Calculated properties

Compound, Space group, System, Functional, Remark, Result
tetragonal Al₃Ru₂, I4/mmm, "freestanding 1.31 nm thick membrane with (110) surface orientation, made, number of atomic layers N = 6", RPBE on rescaled r2SCAN geometries, -, Fermi-level DOS per atom 0.564 states/(eV atom)
cubic nickel monoaluminide (NiAl), Pm3̄m, "random distribution of Nb on the Al sublattice, 6% of Al sites or 2.8 defects per 100 total sites, initial magnetic moments parallel", r2SCAN on PBEsol geometries, this functional tends to overestimate metals' moments, Fermi-level DOS per atom 0.40 states/(eV atom)
cubic molybdenum (Mo), Im3̄m, "random distribution of Mn on the Mo sublattice, concentration of 3.0 per 100 lattice sites, magnetic moments initialized parallel", r2SCAN on PBEsol geometries, this functional tends to overestimate metals' moments, Fermi-level DOS per atom 0.53 states/(eV atom)
cubic AlIr, Pm3̄m, "random distribution of Cl on the Ir sublattice, 12% of Ir sites, equivalent to 6.1 per 100 total lattice sites", LDA on PBEsol geometries, many defects may have changed form on relaxing; not fully relaxed, Fermi-level DOS per atom 0.20 states/(eV atom)
orthorhombic titanium disilicide (TiSi₂), Fddd, "random distribution of S on the Si sublattice, 4% of Si sites, equivalent to 2.9 per 100 total lattice sites", GGA-PBEsol, -, Fermi-level DOS per atom 0.32 states/(eV atom)
orthorhombic zirconium disilicide (ZrSi₂), Cmcm, "freestanding [100]-oriented nanowire, 0.42 nm in diameter,, wire stoichiometry ZrSi₂, 3 atoms in the 1D unit cell", r²SCAN, "magnetic here, unlike the bulk, perhaps spuriously; another spin state competes", Fermi-level DOS per atom 0.584 states/(eV atom)
amorphous Ti30Si45C25, -, melt-quenched, GGA-PBEsol, some light atoms bonded to each other; not fully relaxed; a learned potential made the glass, g(E_F) 0.44 states/(eV atom)
cubic cobalt disilicide (CoSi₂), Fm3̄m, "random distribution of Zn on the Co sublattice, 9% of Co sites, equivalent to 2.9 per 100 total lattice sites", LDA on PBEsol geometries, -, Fermi-level DOS per atom 0.26 states/(eV atom)